Compound & Space group & Method & Remark & Result \\
\hline
Zr₄SnSbN₂ & P-6m2 & DFT (r2SCAN) & - & plasma frequency 4.71 eV; rms Fermi velocity 5.32 ×10⁵ m/s; resistivity times mean free path 13.7 ×10⁻¹⁶ Ω m²; lowest plasma frequency 3.24 eV; highest plasma frequency 5.30 eV; resistivity times mean free path along best axis 10.7 ×10⁻¹⁶ Ω m² \\
W2Mn3Si & P63/mmc & DFT (r2SCAN) & - & absorption of a small sphere in water (400 to 700 nm) 11 μm²/μm³; absorption of a small sphere in water (700 to 1350 nm) 3.6 μm²/μm³ \\
Mg₂FeTa₂O₈ & C2/c & r2SCAN+U shifted to the HSE06 gap & - & refractive index at long wavelengths 2.02; electronic permittivity 4.06; refractive index at 589 nm 2.06; birefringence at long wavelengths 0.049; birefringence at 589 nm 0.052; Abbe number 29 \\
NaV5Se8 & Cm & DFT (r2SCAN) & - & field gradient Vzz (Na) -0.28 ×10²¹ V/m²; field gradient's asymmetry (Na) 0.53; quadrupole coupling size (Na) 0.715 MHz; highest NQR line (Na) 0.374 MHz \\
Ti₃FePt₁₂ & P4/mmm & DFT (r2SCAN) & - & energy of formation -0.8 eV/atom \\
Y₂Ga₂GeSi & Amm2 & DFT (r2SCAN) & - & mean Bader basin volume (Y) 16.0 Å³; mean Bader basin volume (Ga) 19.5 Å³; mean Bader basin volume (Ge) 24.9 Å³; mean Bader basin volume (Si) 24.3 Å³ \\
HoNiBi & F-43m & DFT (r2SCAN) & 4f levels left out & gap slope with pressure 3.8 meV/GPa; calculated gap slope with log volume -0.35 eV; calculated least direct gap slope with log volume -8.54 eV; hydrostatic bulk modulus 91.2 GPa \\
C15H14N2O & P-1 & hybrid DFT (HSE06) & - & calculated band gap 4.9 eV \\
KSrF₄ & I4₁/amd & DFT (r2SCAN) & - & mean Bader basin volume (K) 18.5 Å³; mean Bader basin volume (Sr) 16.6 Å³; mean Bader basin volume (F) 16.2 Å³ \\
K₂Ag₂SiS₄ & Fddd & DFT (r2SCAN) & - & mean Bader basin volume (K) 21.7 Å³; mean Bader basin volume (Ag) 23.4 Å³; mean Bader basin volume (Si) 5.9 Å³; mean Bader basin volume (S) 31.1 Å³ \\
V₄GaSiN₂ & P-6m2 & DFT (r2SCAN) & - & mean Bader basin volume (V) 9.4 Å³; mean Bader basin volume (Ga) 17.4 Å³; mean Bader basin volume (Si) 16.9 Å³; mean Bader basin volume (N) 9.7 Å³ \\
K₃VCl₇ & Cm & r2SCAN+U+rVV10 & - & mean Bader basin volume (K) 21.8 Å³; mean Bader basin volume (V) 8.3 Å³; mean Bader basin volume (Cl) 31.2 Å³ \\
Ca₄O₃(OH)₂ & P-3m1 & r2SCAN+rVV10 & - & mean Bader charge (Ca) 1.54 e; mean Bader charge (O) -1.46 e; mean Bader charge (H) 0.57 e \\
Na₆Cu₉(PO₄)₈ & P-1 & DFT (r2SCAN) & - & elastic constant (C24) -3.4 GPa; elastic constant (C25) 7.9 GPa; elastic constant (C26) 2.1 GPa; elastic constant (C34) -1.9 GPa; elastic constant (C35) 9.8 GPa; elastic constant (C36) 6.2 GPa \\
AgTeSe₃ & C2/m & hybrid DFT (HSE06) & - & calculated band gap with spin-orbit coupling 0.00 eV \\
Sr₂Pd₄SnAs₃ & P-4m2 & DFT (r2SCAN) & - & interband ε2 (0.5 eV) 66; interband ε2 (0.75 eV) 41; interband ε2 (1 eV) 25; interband ε2 (1.25 eV) 23; interband ε2 (1.5 eV) 14; interband ε2 (2 eV) 8.1 \\
CaRu2GeSi & I4mm & DFT (r2SCAN) & - & bulk modulus 119 GPa \\
La₃Ir₂Zn & Pnma & DFT (r2SCAN) & - & resistivity times mean free path along worst axis 33.2 ×10⁻¹⁶ Ω m² \\
Cs₃ScNp₂Te₆ & C2/m & r2SCAN+rVV10 shifted to the HSE06 gap & - & calculated onset above band gap 0.52 eV; onset of direct absorption at 10 per μm 2.11 eV; direct absorption at 589 nm 9.6 per μm; efficiency of an ideal solar cell 0.5 μm thick by direct absorption 17.6 % \\
Sr₂HoMoO₆ & P2₁/c & r2SCAN+U & - & electron mass (along b) 0.70 m_e; electron mass (along a) 0.91 m_e \\
La3Au2Ga3 & Cmcm & DFT (r2SCAN) & - & colour CIELAB (L*) 77; colour CIELAB (a*) -1; colour CIELAB (b*) 4; colour CIELAB (C*) 4 \\
GdPtGe & Pnma & DFT (r2SCAN) & - & net moment 0.0 μB/atom \\
BaAu₂SnGe & P4/nmm & hybrid DFT (HSE06) & - & calculated band gap 0.0 eV \\
GdTa₄O₁₂ & Pm & DFT (r2SCAN) & - & elastic constant (C46) 3.5 GPa \\
RbTl2Cu2Br7 & R32 & r2SCAN+rVV10 & - & site moments (Cu) 0.46 μB \\
Sr₈As₅Cl & I-4 & r2SCAN+rVV10 & - & energy of formation -1.6 eV/atom \\
BaAg2Zn3 & P6/mmm & DFT (r2SCAN) & - & unscreened plasma energy of free electrons 5.56 eV; least unscreened plasma energy over polarisations 4.82 eV; lowest plasmon 9.32 eV; plasmonic quality −ε1/ε2 at 633 nm 0.93; sunlight absorbed by an opaque piece 26 %; daylight through a 10 nm film 29 % \\
Mg₃Ag₂Zn₂Ga₄ & P-3m1 & DFT (r2SCAN) & - & mean Bader basin volume (Mg) 6.7 Å³; mean Bader basin volume (Ag) 24.2 Å³; mean Bader basin volume (Zn) 21.8 Å³; mean Bader basin volume (Ga) 22.5 Å³ \\
MgCo2V2O8 & C2/m & r2SCAN+U & - & electron mass (at 22° from [101]) 5.6 m_e; electron mass (at 12° from [10−1]) 10 m_e; electron mass (along b) 11 m_e \\
Cu₅Al₃ & Cmmm & DFT (r2SCAN) & - & permittivity at 633 nm (ε1) 3.6; permittivity at 633 nm (ε2) 25 \\
ZnIn2CrF6 & I4/mmm & r2SCAN+U & - & effective density of valence states at 300 K 9e+19 per cm³; distance to the next valence band of its spin 1.02 eV; distance to the valence top of the other spin 1.44 eV \\
K₄GeO₃(NH₂)₂ & P2₁/c & DFT (r2SCAN) & - & volume 15 Å³/atom \\